Relaxed structures from a DFT study of the reaction Cr(CO)6 → Cr(CO)5* + CO (neutral ligand's displacement) on hydroxylated α-Al2O3(0001), with 15.3 bridging OH per nm²

They can include metastable forms and reference structures, such as a clean host or a free molecule. Learned potentials proposed many of the starting structures, and made any amorphous part.

A slab (Al49C6CrH21O90), relaxed in r2SCAN+rVV10 with the first 35 atoms held:
167
Lattice="12.5758 0 0 -6.2879 10.891 0 0 0 27.5" pbc="T T F"
Al 0.001 0 6
Al 8.085 1.556 6
Al 3.594 3.112 6
Al -0.897 4.668 6
Al 7.187 6.224 6
Al 2.696 7.78 6
Al -1.796 9.335 6
O 11.002 0.59 6.137
O 1.299 1.069 6.137
O 3.871 1.453 6.137
O 6.511 2.146 6.137
O 9.383 2.625 6.137
O -0.621 3.009 6.137
O 2.019 3.702 6.137
O 4.892 4.181 6.137
O 7.464 4.565 6.137
O -2.472 5.258 6.137
O 0.401 5.737 6.137
O 2.972 6.121 6.137
O 5.612 6.814 6.137
O -4.091 7.293 6.137
O -1.519 7.677 6.137
O 1.121 8.369 6.137
O 3.994 8.848 6.137
O 6.565 9.233 6.137
O -3.37 9.925 6.137
O -0.498 10.404 6.137
O 2.074 10.789 6.137
Al 5.391 1.038 7.002
Al 0.899 2.594 7.002
Al 8.984 4.149 7.002
Al 4.492 5.705 7.002
Al 0.001 7.261 7.002
Al -4.491 8.817 7.002
Al 3.594 10.373 7.002
Al 2.695 0.519 7.28
Al 10.78 2.075 7.281
Al 6.289 3.631 7.28
Al 1.797 5.187 7.281
Al -2.694 6.743 7.281
Al 5.39 8.298 7.281
Al 0.899 9.854 7.281
O 4.275 0.066 8.28
O 6.789 0.559 8.278
O 9.597 0.933 8.279
O -0.216 1.621 8.28
O 2.297 2.115 8.278
O 5.106 2.489 8.279
O 7.869 3.177 8.28
O 10.382 3.671 8.278
O 0.615 4.045 8.279
O 3.377 4.733 8.28
O 5.891 5.226 8.277
O 8.7 5.6 8.279
O -1.115 6.289 8.28
O 1.399 6.783 8.279
O 4.208 7.156 8.278
O 6.97 7.845 8.28
O -3.092 8.339 8.277
O -0.283 8.712 8.279
O 2.478 9.4 8.281
O 4.992 9.894 8.278
O -4.775 10.268 8.278
Al 7.188 6.222 9.15
Al -1.795 9.334 9.149
Al 8.085 1.555 9.151
Al 3.594 3.11 9.15
Al -0.897 4.667 9.151
Al 2.696 7.778 9.152
Al -6.287 10.889 9.151
Al 5.387 1.038 9.611
Al 0.895 2.593 9.611
Al 8.981 4.15 9.611
Al 4.489 5.706 9.61
Al -0.002 7.263 9.611
Al -4.494 8.817 9.61
Al 3.59 10.373 9.612
O 8.36 0.119 10.466
O 11.185 0.478 10.468
O 1.111 0.964 10.466
O 3.868 1.677 10.463
O 6.695 2.034 10.466
O 9.197 2.52 10.467
O -0.623 3.232 10.463
O 2.203 3.59 10.467
O 4.705 4.076 10.466
O 7.462 4.788 10.463
O -2.288 5.145 10.469
O 0.213 5.633 10.465
O 2.97 6.344 10.46
O 5.798 6.7 10.464
O 8.299 7.188 10.465
O -1.521 7.9 10.463
O 1.303 8.256 10.474
O 3.805 8.744 10.466
O 6.563 9.456 10.462
O -3.188 9.813 10.466
O -0.685 10.299 10.463
Al 2.695 0.518 11.386
Al 10.781 2.073 11.387
Al 6.289 3.629 11.385
Al 1.796 5.185 11.381
Al -2.694 6.741 11.386
Al 5.391 8.296 11.383
Al 0.898 9.851 11.391
Al 12.552 0.018 11.724
Al 8.062 1.575 11.722
Al 3.57 3.132 11.722
Al -0.919 4.688 11.723
Al 7.165 6.244 11.72
Al 2.676 7.8 11.724
Al -1.821 9.355 11.717
O 6.932 0.445 12.602
H 4.821 0.6 12.646
O 9.603 1.1 12.571
O -0.423 1.541 12.63
O 2.446 1.999 12.61
O 5.112 2.656 12.567
O 7.662 3.096 12.63
O -2.042 3.554 12.613
H 8.415 3.711 12.65
O 0.623 4.215 12.567
O 3.173 4.656 12.628
O 6.042 5.11 12.611
H 3.929 5.268 12.639
O 8.706 5.766 12.568
O -1.321 6.21 12.631
O 1.556 6.665 12.614
O 4.22 7.316 12.558
O 6.762 7.764 12.626
O -2.944 8.222 12.609
O -0.283 8.883 12.574
O 2.273 9.318 12.641
O 5.137 9.777 12.605
O -4.769 10.433 12.566
O -2.22 10.876 12.627
H 0.331 2.155 12.651
H -0.568 6.825 12.656
H 7.513 8.381 12.651
H 3.025 9.934 12.655
H 7.294 0.175 13.449
H 2.843 1.712 13.435
H -1.637 3.269 13.435
H 6.445 4.821 13.432
H 1.982 6.33 13.406
H -2.539 7.936 13.431
H 5.509 9.492 13.443
H 9.766 1.376 13.472
H 5.279 2.917 13.472
H 0.781 4.479 13.473
H 8.871 6.033 13.472
H 4.418 7.568 13.458
H -0.154 9.212 13.464
H -4.601 10.687 13.473
O 1.028 5.553 15.523
O 4.39 8.371 15.484
O 0.363 9.878 15.474
C 1.366 6.459 16.132
C 3.451 8.196 16.112
C 0.954 9.131 16.107
Cr 1.922 7.926 17.193
C 2.91 6.728 18.283
C 0.393 7.683 18.287
C 2.464 9.368 18.298
O 3.508 6.005 18.933
O -0.531 7.54 18.943
O 2.789 10.235 18.965

A slab (Al49C6CrH21O90), relaxed in r2SCAN+rVV10 with the first 35 atoms held:
167
Lattice="12.5758 0 0 -6.2879 10.891 0 0 0 27.5" pbc="T T F"
Al 0.001 0 6
Al 8.085 1.556 6
Al 3.594 3.112 6
Al -0.897 4.668 6
Al 7.187 6.224 6
Al 2.696 7.78 6
Al -1.796 9.335 6
O 11.002 0.59 6.137
O 1.299 1.069 6.137
O 3.871 1.453 6.137
O 6.511 2.146 6.137
O 9.383 2.625 6.137
O -0.621 3.009 6.137
O 2.019 3.702 6.137
O 4.892 4.181 6.137
O 7.464 4.565 6.137
O -2.472 5.258 6.137
O 0.401 5.737 6.137
O 2.972 6.121 6.137
O 5.612 6.814 6.137
O -4.091 7.293 6.137
O -1.519 7.677 6.137
O 1.121 8.369 6.137
O 3.994 8.848 6.137
O 6.565 9.233 6.137
O -3.37 9.925 6.137
O -0.498 10.404 6.137
O 2.074 10.789 6.137
Al 5.391 1.038 7.002
Al 0.899 2.594 7.002
Al 8.984 4.149 7.002
Al 4.492 5.705 7.002
Al 0.001 7.261 7.002
Al -4.491 8.817 7.002
Al 3.594 10.373 7.002
Al 2.695 0.519 7.28
Al 10.78 2.075 7.281
Al 6.289 3.631 7.281
Al 1.797 5.187 7.281
Al -2.694 6.743 7.281
Al 5.39 8.298 7.281
Al 0.899 9.854 7.281
O 4.275 0.066 8.279
O 6.789 0.56 8.277
O 9.598 0.933 8.279
O -0.216 1.621 8.28
O 2.297 2.114 8.277
O 5.106 2.489 8.279
O 7.868 3.177 8.281
O 10.381 3.671 8.278
O 0.615 4.045 8.279
O 3.378 4.733 8.28
O 5.891 5.227 8.278
O 8.7 5.601 8.279
O -1.114 6.288 8.281
O 1.399 6.783 8.279
O 4.208 7.156 8.279
O 6.97 7.844 8.281
O -3.092 8.338 8.277
O -0.283 8.712 8.279
O 2.478 9.4 8.281
O 4.992 9.894 8.278
O -4.775 10.268 8.279
Al 3.594 3.11 9.149
Al -1.795 9.334 9.149
Al 8.086 1.555 9.15
Al -0.897 4.665 9.151
Al 7.188 6.222 9.151
Al 2.696 7.778 9.152
Al -6.287 10.889 9.151
Al 5.387 1.039 9.61
Al 0.896 2.593 9.61
Al 8.981 4.151 9.612
Al 4.49 5.706 9.611
Al -0.004 7.262 9.611
Al -4.494 8.817 9.612
Al 3.591 10.373 9.611
O 8.36 0.121 10.463
O 11.185 0.477 10.467
O 1.112 0.964 10.466
O 3.869 1.676 10.463
O 6.694 2.034 10.468
O 9.196 2.521 10.466
O -0.625 3.232 10.458
O 2.207 3.589 10.462
O 4.706 4.077 10.466
O 7.463 4.789 10.465
O -2.288 5.145 10.471
O 0.213 5.633 10.466
O 2.97 6.343 10.463
O 5.797 6.701 10.467
O 8.299 7.188 10.467
O -1.522 7.899 10.462
O 1.303 8.254 10.472
O 3.805 8.743 10.465
O 6.562 9.455 10.463
O -3.187 9.814 10.466
O -0.685 10.301 10.462
Al 2.696 0.517 11.386
Al 10.781 2.073 11.384
Al 6.29 3.63 11.386
Al 1.797 5.183 11.378
Al -2.692 6.741 11.391
Al 5.389 8.295 11.387
Al 0.899 9.854 11.385
Al 12.553 0.018 11.723
Al 8.063 1.577 11.722
Al 3.572 3.131 11.72
Al -0.917 4.687 11.724
Al 7.165 6.245 11.722
Al 2.672 7.798 11.726
Al -1.82 9.355 11.717
O 0.63 4.204 12.543
O 6.94 0.444 12.612
H 4.82 0.602 12.648
O 9.604 1.101 12.568
O -0.422 1.541 12.627
O 2.446 2.001 12.61
H 0.333 2.153 12.64
O 5.113 2.655 12.568
O 7.662 3.098 12.629
O -2.04 3.553 12.613
O 3.174 4.655 12.628
O 6.041 5.111 12.611
H 3.933 5.264 12.64
O 8.705 5.768 12.572
O -1.318 6.206 12.634
O 1.558 6.661 12.63
O 4.216 7.321 12.564
O 6.763 7.765 12.628
O -2.939 8.222 12.611
H 7.514 8.383 12.65
O -0.276 8.883 12.56
O 2.271 9.322 12.631
O 5.136 9.778 12.607
O -4.768 10.434 12.566
O -2.219 10.876 12.627
H 8.415 3.714 12.651
H -0.567 6.823 12.659
H 3.028 9.931 12.651
H 7.35 0.152 13.43
H 2.839 1.716 13.438
H -1.637 3.263 13.435
H 6.442 4.824 13.434
H 2.008 6.317 13.406
H -2.541 7.956 13.443
H 5.511 9.497 13.444
H 9.772 1.366 13.472
H 5.28 2.917 13.472
H 0.83 4.371 13.463
H 8.869 6.044 13.473
H 4.381 7.592 13.466
H -0.148 9.175 13.461
H -4.599 10.686 13.473
O -0.97 8.171 15.417
O 3.502 8.262 15.432
O 1.268 4.479 15.546
C -0.103 7.755 16.032
C 2.643 7.812 16.035
C 1.282 5.463 16.128
Cr 1.281 7.066 17.128
C 1.258 8.669 18.141
C -0.034 6.331 18.275
C 2.631 6.359 18.254
O 1.24 9.635 18.75
O 3.442 5.927 18.932
O -0.825 5.885 18.966

A slab (Al49C6CrH21O90), relaxed in r2SCAN+rVV10 with the first 35 atoms held:
167
Lattice="12.5758 0 0 -6.2879 10.891 0 0 0 27.5" pbc="T T F"
Al 0.001 0 6
Al 8.085 1.556 6
Al 3.594 3.112 6
Al -0.897 4.668 6
Al 7.187 6.224 6
Al 2.696 7.78 6
Al -1.796 9.335 6
O 11.002 0.59 6.137
O 1.299 1.069 6.137
O 3.871 1.453 6.137
O 6.511 2.146 6.137
O 9.383 2.625 6.137
O -0.621 3.009 6.137
O 2.019 3.702 6.137
O 4.892 4.181 6.137
O 7.464 4.565 6.137
O -2.472 5.258 6.137
O 0.401 5.737 6.137
O 2.972 6.121 6.137
O 5.612 6.814 6.137
O -4.091 7.293 6.137
O -1.519 7.677 6.137
O 1.121 8.369 6.137
O 3.994 8.848 6.137
O 6.565 9.233 6.137
O -3.37 9.925 6.137
O -0.498 10.404 6.137
O 2.074 10.788 6.137
Al 5.39 1.038 7.002
Al 0.899 2.594 7.002
Al 8.984 4.149 7.002
Al 4.492 5.705 7.002
Al 0.001 7.261 7.002
Al -4.49 8.817 7.002
Al 3.594 10.373 7.002
Al 2.695 0.519 7.281
Al 10.78 2.075 7.281
Al 6.289 3.631 7.281
Al 1.797 5.187 7.281
Al -2.694 6.743 7.281
Al 5.39 8.299 7.281
Al 0.899 9.854 7.281
O 4.275 0.066 8.28
O 6.789 0.559 8.278
O 9.597 0.933 8.28
O -0.216 1.621 8.281
O 2.297 2.115 8.278
O 5.106 2.489 8.279
O 7.869 3.177 8.281
O 10.382 3.671 8.279
O 0.615 4.045 8.279
O 3.377 4.733 8.28
O 5.891 5.226 8.277
O 8.7 5.6 8.279
O -1.115 6.289 8.28
O 1.399 6.783 8.279
O 4.208 7.156 8.279
O 6.971 7.845 8.28
O -3.092 8.339 8.278
O -0.283 8.712 8.279
O 2.478 9.4 8.281
O 4.992 9.894 8.278
O -4.775 10.268 8.279
Al 7.188 6.222 9.15
Al -1.795 9.335 9.149
Al 8.085 1.555 9.151
Al 3.594 3.11 9.151
Al -0.897 4.667 9.151
Al 2.697 7.778 9.152
Al -6.287 10.89 9.151
Al 5.387 1.038 9.611
Al 0.895 2.593 9.612
Al 8.981 4.15 9.612
Al 4.489 5.706 9.61
Al -0.002 7.263 9.612
Al -4.494 8.817 9.611
Al 3.59 10.374 9.612
O 8.36 0.119 10.467
O 11.185 0.478 10.468
O 1.111 0.964 10.467
O 3.868 1.677 10.463
O 6.695 2.034 10.466
O 9.197 2.52 10.467
O -0.623 3.232 10.464
O 2.203 3.59 10.467
O 4.705 4.077 10.466
O 7.462 4.788 10.464
O -2.288 5.145 10.469
O 0.213 5.633 10.465
O 2.97 6.344 10.461
O 5.798 6.7 10.464
O 8.299 7.188 10.465
O -1.521 7.9 10.463
O 1.303 8.256 10.474
O 3.805 8.744 10.466
O 6.563 9.456 10.462
O -3.188 9.813 10.466
O -0.685 10.299 10.463
Al 2.695 0.518 11.386
Al 10.781 2.073 11.387
Al 6.289 3.629 11.385
Al 1.796 5.186 11.381
Al -2.693 6.741 11.386
Al 5.391 8.296 11.383
Al 0.898 9.851 11.392
Al 12.552 0.018 11.724
Al 8.062 1.575 11.722
Al 3.57 3.132 11.722
Al -0.919 4.688 11.724
Al 7.165 6.244 11.721
Al 2.676 7.8 11.725
Al -1.82 9.355 11.717
O 6.932 0.445 12.602
H 4.821 0.6 12.646
O 9.603 1.1 12.571
O -0.423 1.54 12.63
O 2.446 1.999 12.61
O 5.112 2.656 12.567
O 7.661 3.096 12.63
O -2.042 3.554 12.613
H 8.415 3.711 12.65
O 0.623 4.215 12.568
O 3.173 4.657 12.628
O 6.042 5.11 12.611
H 3.93 5.268 12.639
O 8.706 5.766 12.568
O -1.321 6.21 12.631
O 1.556 6.665 12.615
O 4.22 7.316 12.558
O 6.762 7.764 12.626
O -2.944 8.222 12.609
O -0.283 8.883 12.575
O 2.274 9.318 12.641
O 5.138 9.776 12.605
O -4.769 10.433 12.566
O -2.22 10.876 12.627
H 0.331 2.155 12.651
H -0.568 6.825 12.656
H 7.513 8.381 12.651
H 3.026 9.935 12.654
H 7.292 0.176 13.449
H 2.843 1.712 13.436
H -1.637 3.268 13.435
H 6.446 4.821 13.432
H 1.983 6.329 13.406
H -2.539 7.937 13.432
H 5.509 9.492 13.443
H 9.766 1.376 13.473
H 5.279 2.917 13.472
H 0.782 4.481 13.473
H 8.871 6.033 13.472
H 4.422 7.569 13.457
H -0.154 9.211 13.464
H -4.601 10.687 13.473
O 1.106 5.561 15.538
O 4.452 8.394 15.476
O 0.408 9.876 15.461
C 1.44 6.472 16.142
C 3.514 8.219 16.105
C 1.008 9.138 16.095
Cr 1.988 7.952 17.191
C 2.983 6.772 18.295
C 0.461 7.715 18.29
C 2.525 9.414 18.271
O -0.46 7.577 18.949
O 2.848 10.297 18.918
O 3.583 6.061 18.955

A slab (Al49C5CrH21O89), relaxed in r2SCAN+rVV10 with the first 35 atoms held:
165
Lattice="12.5758 0 0 -6.2879 10.891 0 0 0 27.5" pbc="T T F"
Al 0.001 0 6
Al 8.085 1.556 6
Al 3.594 3.112 6
Al -0.897 4.668 6
Al 7.187 6.224 6
Al 2.696 7.78 6
Al -1.796 9.335 6
O 11.002 0.59 6.137
O 1.299 1.069 6.137
O 3.871 1.453 6.137
O 6.511 2.146 6.137
O 9.383 2.625 6.137
O -0.621 3.009 6.137
O 2.019 3.702 6.137
O 4.892 4.181 6.137
O 7.464 4.565 6.137
O -2.472 5.258 6.137
O 0.401 5.737 6.137
O 2.972 6.121 6.137
O 5.612 6.814 6.137
O -4.091 7.293 6.137
O -1.519 7.677 6.137
O 1.121 8.369 6.137
O 3.994 8.848 6.137
O 6.565 9.233 6.137
O -3.37 9.925 6.137
O -0.498 10.404 6.137
O 2.074 10.788 6.137
Al 5.39 1.038 7.002
Al 0.899 2.594 7.002
Al 8.984 4.149 7.002
Al 4.492 5.705 7.002
Al 0.001 7.261 7.002
Al -4.49 8.817 7.002
Al 3.594 10.373 7.002
Al 2.695 0.519 7.282
Al 10.78 2.074 7.281
Al 6.29 3.631 7.281
Al 1.798 5.187 7.282
Al -2.695 6.742 7.28
Al 5.391 8.299 7.281
Al 0.899 9.855 7.279
O 4.275 0.066 8.279
O 6.788 0.558 8.274
O 9.598 0.932 8.277
O -0.215 1.623 8.28
O 2.296 2.122 8.286
O 5.107 2.493 8.282
O 7.871 3.177 8.278
O 10.383 3.671 8.276
O 0.62 4.045 8.285
O 3.376 4.729 8.289
O 5.887 5.223 8.283
O 8.698 5.6 8.277
O -1.115 6.289 8.277
O 1.401 6.781 8.277
O 4.206 7.153 8.28
O 6.969 7.843 8.28
O -3.093 8.338 8.276
O -0.284 8.712 8.277
O 2.479 9.401 8.276
O 4.993 9.894 8.276
O -4.775 10.269 8.277
Al 8.086 1.554 9.148
Al -0.899 4.667 9.148
Al 2.695 7.781 9.145
Al -1.797 9.334 9.15
Al 0.001 0 9.15
Al 3.598 3.108 9.16
Al 7.188 6.221 9.154
Al 5.391 1.037 9.611
Al 0.898 2.598 9.618
Al 8.98 4.147 9.61
Al 4.49 5.705 9.614
Al -0.006 7.266 9.608
Al -4.495 8.814 9.611
Al 3.592 10.374 9.61
O 8.36 0.118 10.461
O 11.187 0.477 10.463
O 1.114 0.967 10.464
O 3.863 1.677 10.452
O 6.705 2.034 10.452
O 9.201 2.518 10.463
O -0.622 3.234 10.463
O 2.209 3.6 10.512
O 4.69 4.083 10.499
O 7.46 4.787 10.461
O -2.292 5.144 10.463
O 0.206 5.634 10.456
O 2.974 6.326 10.478
O 5.796 6.699 10.466
O 8.297 7.184 10.464
O -1.524 7.898 10.46
O 1.309 8.258 10.455
O 3.809 8.74 10.455
O 6.564 9.457 10.459
O -3.187 9.809 10.462
O -0.685 10.298 10.464
Al 2.696 0.51 11.373
Al 10.782 2.07 11.39
Al 6.301 3.63 11.381
Al 1.769 5.198 11.38
Al -2.698 6.738 11.39
Al 5.396 8.297 11.384
Al 0.899 9.851 11.386
Al 12.555 0.018 11.723
Al 8.069 1.573 11.717
Al 3.587 3.117 11.746
Al -0.932 4.684 11.716
Al 7.162 6.243 11.73
Al 2.682 7.806 11.709
Al -1.819 9.344 11.722
O 5.147 2.641 12.519
O 6.932 0.449 12.606
H 4.848 0.568 12.61
O 9.605 1.094 12.564
O -0.427 1.538 12.62
O 2.476 1.982 12.621
O 7.663 3.093 12.62
O -2.049 3.553 12.607
O 0.618 4.225 12.569
O 6.031 5.11 12.606
O 8.704 5.762 12.566
O -1.324 6.204 12.62
O 1.548 6.669 12.568
H -0.579 6.828 12.647
O 4.214 7.331 12.563
O 6.762 7.767 12.619
O -2.948 8.22 12.604
O -0.274 8.874 12.559
O 2.27 9.319 12.62
O 5.14 9.778 12.604
O -4.766 10.441 12.566
O -2.213 10.871 12.617
H 0.321 2.155 12.668
H 8.416 3.707 12.66
H 3.963 5.238 12.711
H 7.515 8.382 12.654
H 3.019 9.939 12.652
O 3.199 4.63 12.793
H 7.305 0.168 13.445
H 2.908 1.621 13.401
H 5.492 2.557 13.404
H -1.677 3.281 13.449
H 6.391 4.812 13.445
H 1.896 6.437 13.434
H 4.38 7.662 13.445
H 5.513 9.51 13.447
H 9.779 1.325 13.476
H 0.724 4.549 13.465
H 8.874 5.994 13.478
H -2.588 7.951 13.452
H -0.098 9.082 13.477
H -4.626 10.701 13.477
C 1.857 3.068 15.143
Cr 3.001 4.585 15.084
C 4.505 3.474 15.287
C 4.138 6.083 15.253
O 1.18 2.169 15.358
C 1.495 5.699 15.357
O 4.812 6.978 15.507
O 5.409 2.821 15.573
O 0.615 6.339 15.73
C 2.969 4.535 16.907
O 2.955 4.504 18.058

A slab (Al49C5CrH21O89), relaxed in r2SCAN+rVV10 with the first 35 atoms held:
165
Lattice="12.5758 0 0 -6.2879 10.891 0 0 0 27.5" pbc="T T F"
Al 0.001 0 6
Al 8.085 1.556 6
Al 3.594 3.112 6
Al -0.897 4.668 6
Al 7.187 6.224 6
Al 2.696 7.78 6
Al -1.796 9.335 6
O 11.002 0.59 6.137
O 1.299 1.069 6.137
O 3.871 1.453 6.137
O 6.511 2.146 6.137
O 9.383 2.625 6.137
O -0.621 3.009 6.137
O 2.019 3.702 6.137
O 4.892 4.181 6.137
O 7.464 4.565 6.137
O -2.472 5.258 6.137
O 0.401 5.737 6.137
O 2.972 6.121 6.137
O 5.612 6.814 6.137
O -4.091 7.293 6.137
O -1.519 7.677 6.137
O 1.121 8.369 6.137
O 3.994 8.848 6.137
O 6.565 9.233 6.137
O -3.37 9.925 6.137
O -0.498 10.404 6.137
O 2.074 10.788 6.137
Al 5.39 1.038 7.002
Al 0.899 2.594 7.002
Al 8.984 4.149 7.002
Al 4.492 5.705 7.002
Al 0.001 7.261 7.002
Al -4.49 8.817 7.002
Al 3.594 10.373 7.002
Al 2.695 0.519 7.282
Al 10.78 2.074 7.281
Al 6.29 3.631 7.281
Al 1.798 5.187 7.282
Al -2.695 6.742 7.28
Al 5.391 8.299 7.281
Al 0.899 9.855 7.279
O 4.275 0.066 8.279
O 6.788 0.558 8.274
O 9.598 0.932 8.277
O -0.215 1.623 8.28
O 2.296 2.122 8.286
O 5.107 2.493 8.282
O 7.871 3.177 8.277
O 10.383 3.671 8.276
O 0.62 4.045 8.285
O 3.376 4.73 8.288
O 5.887 5.223 8.283
O 8.699 5.6 8.277
O -1.115 6.289 8.277
O 1.401 6.781 8.277
O 4.206 7.153 8.28
O 6.969 7.844 8.28
O -3.093 8.338 8.276
O -0.284 8.712 8.278
O 2.479 9.401 8.276
O 4.993 9.894 8.276
O -4.775 10.269 8.277
Al 8.086 1.554 9.148
Al -0.898 4.668 9.147
Al 2.695 7.78 9.146
Al 0.001 0 9.15
Al 3.598 3.108 9.16
Al 7.188 6.222 9.154
Al -1.797 9.334 9.15
Al 5.39 1.038 9.611
Al 0.898 2.597 9.618
Al 8.981 4.147 9.61
Al 4.49 5.705 9.613
Al -0.006 7.266 9.608
Al -4.495 8.814 9.611
Al 3.592 10.374 9.61
O 8.36 0.118 10.462
O 11.187 0.477 10.464
O 1.114 0.967 10.465
O 3.862 1.676 10.452
O 6.706 2.034 10.451
O 9.202 2.518 10.463
O -0.621 3.234 10.464
O 2.207 3.599 10.512
O 4.69 4.082 10.497
O 7.461 4.788 10.459
O -2.291 5.144 10.463
O 0.206 5.634 10.454
O 2.975 6.327 10.478
O 5.796 6.7 10.466
O 8.298 7.184 10.463
O -1.524 7.898 10.46
O 1.309 8.258 10.455
O 3.809 8.74 10.457
O 6.564 9.457 10.459
O -3.187 9.81 10.463
O -0.685 10.298 10.465
Al 2.696 0.51 11.376
Al 10.782 2.07 11.39
Al 6.301 3.632 11.38
Al 1.769 5.198 11.379
Al -2.698 6.738 11.391
Al 5.396 8.297 11.386
Al 0.899 9.851 11.387
Al 12.555 0.018 11.722
Al 8.07 1.573 11.717
Al 3.586 3.115 11.746
Al -0.932 4.684 11.715
Al 7.164 6.244 11.729
Al 2.681 7.807 11.71
Al -1.819 9.344 11.722
O 5.149 2.648 12.515
O 6.929 0.452 12.606
H 4.849 0.563 12.612
O 9.605 1.094 12.564
O -0.428 1.537 12.619
O 2.473 1.983 12.623
O 7.663 3.093 12.621
O -2.047 3.552 12.607
O 0.617 4.233 12.574
O 6.032 5.112 12.601
O 8.704 5.763 12.566
O -1.323 6.206 12.62
O 1.548 6.669 12.566
H -0.578 6.829 12.643
O 4.212 7.331 12.568
O 6.763 7.768 12.617
O -2.949 8.219 12.604
O -0.274 8.874 12.559
O 2.269 9.32 12.62
O 5.141 9.777 12.605
O -4.766 10.44 12.566
O -2.215 10.871 12.618
H 0.321 2.152 12.674
H 8.416 3.707 12.662
H 3.966 5.238 12.701
H 7.516 8.382 12.651
H 3.017 9.941 12.652
O 3.203 4.63 12.787
H 7.298 0.171 13.447
H 2.893 1.633 13.414
H 5.503 2.514 13.39
H -1.672 3.279 13.448
H 6.383 4.81 13.442
H 1.901 6.431 13.429
H 5.519 9.507 13.446
H 9.78 1.325 13.476
H 0.711 4.585 13.462
H 8.869 5.999 13.479
H 4.374 7.656 13.454
H -2.588 7.951 13.452
H -0.094 9.072 13.477
H -4.621 10.692 13.478
C 1.757 3.173 15.13
Cr 3.045 4.565 15.076
C 4.349 5.929 15.221
O 1 2.336 15.333
C 4.401 3.278 15.271
C 1.673 5.832 15.387
O 5.126 6.739 15.456
O 5.205 2.506 15.56
O 0.874 6.556 15.788
C 3.031 4.512 16.898
O 3.025 4.476 18.05

A slab (Al49C6CrH21O90), relaxed in r2SCAN+rVV10 with the first 35 atoms held:
167
Lattice="12.5758 0 0 -6.2879 10.891 0 0 0 27.5" pbc="T T F"
Al 0.001 0 6
Al 8.085 1.556 6
Al 3.594 3.112 6
Al -0.897 4.668 6
Al 7.187 6.224 6
Al 2.696 7.78 6
Al -1.796 9.335 6
O 11.002 0.59 6.137
O 1.299 1.069 6.137
O 3.871 1.453 6.137
O 6.511 2.146 6.137
O 9.383 2.625 6.137
O -0.621 3.009 6.137
O 2.019 3.702 6.137
O 4.892 4.181 6.137
O 7.464 4.565 6.137
O -2.472 5.258 6.137
O 0.401 5.737 6.137
O 2.972 6.121 6.137
O 5.612 6.814 6.137
O -4.091 7.293 6.137
O -1.519 7.677 6.137
O 1.121 8.369 6.137
O 3.994 8.848 6.137
O 6.565 9.233 6.137
O -3.37 9.925 6.137
O -0.498 10.404 6.137
O 2.074 10.789 6.137
Al 5.391 1.038 7.002
Al 0.899 2.594 7.002
Al 8.984 4.149 7.002
Al 4.492 5.705 7.002
Al 0.001 7.261 7.002
Al -4.491 8.817 7.002
Al 3.594 10.373 7.002
Al 2.695 0.519 7.28
Al 10.78 2.075 7.281
Al 6.289 3.631 7.28
Al 1.797 5.187 7.281
Al -2.694 6.743 7.281
Al 5.39 8.298 7.281
Al 0.899 9.854 7.281
O 4.275 0.066 8.279
O 6.789 0.559 8.278
O 9.597 0.933 8.279
O -0.216 1.621 8.28
O 2.297 2.115 8.278
O 5.106 2.489 8.279
O 7.869 3.177 8.28
O 10.382 3.671 8.278
O 0.615 4.045 8.279
O 3.377 4.733 8.28
O 5.891 5.226 8.277
O 8.7 5.6 8.279
O -1.115 6.289 8.28
O 1.399 6.783 8.279
O 4.208 7.157 8.278
O 6.971 7.845 8.28
O -3.092 8.339 8.277
O -0.283 8.712 8.279
O 2.478 9.4 8.281
O 4.992 9.894 8.278
O -4.775 10.268 8.278
Al 7.188 6.222 9.15
Al -1.795 9.335 9.149
Al 8.085 1.555 9.151
Al 3.594 3.11 9.15
Al -0.897 4.667 9.151
Al 2.697 7.778 9.152
Al -6.287 10.89 9.151
Al 5.387 1.038 9.611
Al 0.895 2.594 9.611
Al 8.981 4.15 9.611
Al 4.489 5.706 9.61
Al -0.002 7.263 9.611
Al -4.494 8.817 9.61
Al 3.59 10.374 9.612
O 8.36 0.12 10.466
O 11.185 0.478 10.468
O 1.111 0.964 10.466
O 3.869 1.677 10.463
O 6.695 2.035 10.466
O 9.197 2.52 10.467
O -0.622 3.233 10.464
O 2.203 3.59 10.467
O 4.705 4.077 10.466
O 7.463 4.788 10.463
O -2.288 5.145 10.469
O 0.213 5.633 10.465
O 2.97 6.344 10.461
O 5.798 6.7 10.464
O 8.299 7.188 10.465
O -1.521 7.9 10.463
O 1.303 8.257 10.474
O 3.805 8.744 10.466
O 6.563 9.456 10.461
O -3.187 9.813 10.466
O -0.685 10.299 10.463
Al 2.695 0.518 11.386
Al 10.781 2.073 11.387
Al 6.289 3.629 11.385
Al 1.796 5.186 11.382
Al -2.693 6.741 11.386
Al 5.392 8.296 11.382
Al 0.898 9.851 11.392
Al 12.553 0.018 11.723
Al 8.063 1.575 11.721
Al 3.57 3.133 11.722
Al -0.919 4.688 11.724
Al 7.165 6.244 11.72
Al 2.676 7.8 11.725
Al -1.82 9.355 11.717
O 6.931 0.446 12.6
H 4.821 0.6 12.645
O 9.602 1.1 12.572
O -0.423 1.541 12.63
O 2.446 1.999 12.61
O 5.111 2.657 12.568
O 7.662 3.096 12.63
O -2.042 3.554 12.613
H 8.415 3.711 12.65
O 0.623 4.215 12.569
O 3.173 4.657 12.628
O 6.042 5.11 12.611
H 3.928 5.269 12.64
O 8.706 5.767 12.568
O -1.321 6.21 12.631
O 1.555 6.666 12.613
O 4.22 7.316 12.558
O 6.762 7.764 12.626
O -2.944 8.222 12.609
O -0.283 8.884 12.575
O 2.274 9.318 12.641
O 5.137 9.777 12.603
O -4.768 10.433 12.566
O -2.22 10.876 12.627
H 0.331 2.155 12.651
H -0.568 6.825 12.656
H 7.512 8.382 12.651
H 3.025 9.936 12.654
H 2.844 1.712 13.435
H -1.636 3.268 13.435
H 6.448 4.82 13.431
H 1.972 6.335 13.411
H -2.538 7.936 13.431
H 5.506 9.494 13.443
H 7.286 0.18 13.45
H 9.764 1.379 13.472
H 5.278 2.92 13.472
H 0.784 4.48 13.475
H 8.871 6.035 13.471
H 4.424 7.567 13.458
H -0.154 9.212 13.465
H -4.601 10.687 13.473
O 4.485 8.463 15.462
O 0.425 9.929 15.454
O 1.168 5.64 15.575
C 3.553 8.302 16.103
C 1.039 9.209 16.097
C 1.494 6.555 16.176
Cr 2.037 8.052 17.205
C 2.577 9.541 18.245
C 3.045 6.901 18.329
C 0.52 7.828 18.321
O 2.904 10.441 18.867
O 3.654 6.211 19.004
O -0.396 7.701 18.991
